DFT results

Calculations on BaSb2S4 [P2_1/c] with r²SCAN + spin-orbit coupling yield a magnitude of the valence-band spin splitting of 0.00 meV, a VB spin-splitting coefficient α of 0.00 eV Å, a spin splitting Δ_CB of 0.00 meV and a coefficient α of the linear-in-k spin splitting in the conduction band of 0.00 eV Å. Calculations on RbB3O5 [P2_12_12_1] with r²SCAN + spin-orbit coupling yield a magnitude of the valence-band spin splitting of 2 meV and a spin splitting Δ_CB of 0.00 meV. With r²SCAN + spin-orbit coupling, we obtain for C9H12O3 [P-1] a magnitude of the valence-band spin splitting of 0.00 meV, a VB spin-splitting coefficient α of 0.00 eV Å, a spin splitting Δ_CB of 0.00 meV and a coefficient α of the linear-in-k spin splitting in the conduction band of 0.00 eV Å. Calculations on C16H20S2Si2 [P2_1/c] with r²SCAN + spin-orbit coupling yield a magnitude of the valence-band spin splitting of 0.00 meV, a VB spin-splitting coefficient α of 0.00 eV Å, a spin splitting Δ_CB of 0.00 meV and a coefficient α of the linear-in-k spin splitting in the conduction band of 0.00 eV Å. Calculations on MgWO4 [C2/c] with r²SCAN + spin-orbit coupling yield a magnitude of the valence-band spin splitting of 0.00 meV, a VB spin-splitting coefficient α of 0.00 eV Å, a spin splitting Δ_CB of 0.00 meV and a coefficient α of the linear-in-k spin splitting in the conduction band of 0.00 eV Å. Calculations on Ca3VN3 [Cmcm] with r²SCAN + spin-orbit coupling yield a magnitude of the valence-band spin splitting of 0.00 meV, a VB spin-splitting coefficient α of 0.00 eV Å, a spin splitting Δ_CB of 0.00 meV and a coefficient α of the linear-in-k spin splitting in the conduction band of 0.00 eV Å. Calculations on Hf2SeS3 [P-3m1] with r²SCAN + spin-orbit coupling yield a magnitude of the valence-band spin splitting of 0.00 meV, a VB spin-splitting coefficient α of 0.00 eV Å, a spin splitting Δ_CB of 0.00 meV and a coefficient α of the linear-in-k spin splitting in the conduction band of 0.00 eV Å. Calculations on RaGa2SiS6 [P1] with r²SCAN + spin-orbit coupling yield a magnitude of the valence-band spin splitting of 9 meV and a spin splitting Δ_CB of 0.00 meV. Calculations on Ge8Se7S [P-1] with r²SCAN + spin-orbit coupling yield a magnitude of the valence-band spin splitting of 0.00 meV, a VB spin-splitting coefficient α of 0.00 eV Å, a spin splitting Δ_CB of 0.00 meV and a coefficient α of the linear-in-k spin splitting in the conduction band of 0.00 eV Å. With r²SCAN + spin-orbit coupling, we obtain for Cs2PdPt3O6 [R-3m] a magnitude of the valence-band spin splitting of 0.00 meV, a VB spin-splitting coefficient α of 0.00 eV Å, a spin splitting Δ_CB of 0.00 meV and a coefficient α of the linear-in-k spin splitting in the conduction band of 0.00 eV Å. Calculations on Sr2ZnPN [P2_1/m] with r²SCAN + spin-orbit coupling yield a magnitude of the valence-band spin splitting of 0.00 meV, a VB spin-splitting coefficient α of 0.00 eV Å, a spin splitting Δ_CB of 0.00 meV and a coefficient α of the linear-in-k spin splitting in the conduction band of 0.00 eV Å. Calculations on RbLu2CuSeS3 [Cmcm] with r²SCAN + spin-orbit coupling yield a magnitude of the valence-band spin splitting of 0.00 meV, a VB spin-splitting coefficient α of 0.00 eV Å, a spin splitting Δ_CB of 0.00 meV and a coefficient α of the linear-in-k spin splitting in the conduction band of 0.00 eV Å. Calculations on YHAt2 [P6_3/mmc] with r²SCAN + spin-orbit coupling yield a magnitude of the valence-band spin splitting of 0.00 meV, a VB spin-splitting coefficient α of 0.00 eV Å, a spin splitting Δ_CB of 0.00 meV and a coefficient α of the linear-in-k spin splitting in the conduction band of 0.00 eV Å. With r²SCAN + spin-orbit coupling, we obtain for CePtCl6 [C2/m] a magnitude of the valence-band spin splitting of 0.00 meV, a VB spin-splitting coefficient α of 0.00 eV Å, a spin splitting Δ_CB of 0.00 meV and a coefficient α of the linear-in-k spin splitting in the conduction band of 0.00 eV Å. With r²SCAN + spin-orbit coupling, we obtain for Li2AcRhH8 [P-3m1] a magnitude of the valence-band spin splitting of 0.00 meV, a VB spin-splitting coefficient α of 0.00 eV Å, a spin splitting Δ_CB of 0.00 meV and a coefficient α of the linear-in-k spin splitting in the conduction band of 0.00 eV Å. Calculations on K2Sc2HfSe6 [C2/m] with r²SCAN + spin-orbit coupling yield a magnitude of the valence-band spin splitting of 0.00 meV, a VB spin-splitting coefficient α of 0.00 eV Å, a spin splitting Δ_CB of 0.00 meV and a coefficient α of the linear-in-k spin splitting in the conduction band of 0.00 eV Å. Calculations on C18H20N2Se2 [P-1] with r²SCAN + spin-orbit coupling yield a magnitude of the valence-band spin splitting of 0.00 meV, a VB spin-splitting coefficient α of 0.00 eV Å, a spin splitting Δ_CB of 0.00 meV and a coefficient α of the linear-in-k spin splitting in the conduction band of 0.00 eV Å. With r²SCAN + spin-orbit coupling, we obtain for Li5AlS4 [Pmmn] a magnitude of the valence-band spin splitting of 0.00 meV, a VB spin-splitting coefficient α of 0.00 eV Å, a spin splitting Δ_CB of 0.00 meV and a coefficient α of the linear-in-k spin splitting in the conduction band of 0.00 eV Å. With r²SCAN + spin-orbit coupling, we obtain for LaBS3 [Pna2_1] a magnitude of the valence-band spin splitting of 0.00 meV and a spin splitting Δ_CB of 22 meV. Calculations on CsHgBr [Fmmm] with r²SCAN + spin-orbit coupling yield a magnitude of the valence-band spin splitting of 0.00 meV, a VB spin-splitting coefficient α of 0.00 eV Å, a spin splitting Δ_CB of 0.00 meV and a coefficient α of the linear-in-k spin splitting in the conduction band of 0.00 eV Å. With r²SCAN + spin-orbit coupling, we obtain for WCr2Si6 [C222] a magnitude of the valence-band spin splitting of 2 meV, a VB spin-splitting coefficient α of 0.12 eV Å and a spin splitting Δ_CB of 0.00 meV. Calculations on CeZr2GeO8 [I-42m] with r²SCAN + spin-orbit coupling yield a magnitude of the valence-band spin splitting of 55 meV and a spin splitting Δ_CB of 30 meV. With r²SCAN + spin-orbit coupling, we obtain for MgCuAs [Pnma] a magnitude of the valence-band spin splitting of 0.00 meV, a VB spin-splitting coefficient α of 0.00 eV Å, a spin splitting Δ_CB of 0.00 meV and a coefficient α of the linear-in-k spin splitting in the conduction band of 0.00 eV Å. With r²SCAN + spin-orbit coupling, we obtain for KNaAgCl3 [P2_1/m] a magnitude of the valence-band spin splitting of 0.00 meV, a VB spin-splitting coefficient α of 0.00 eV Å, a spin splitting Δ_CB of 0.00 meV and a coefficient α of the linear-in-k spin splitting in the conduction band of 0.00 eV Å.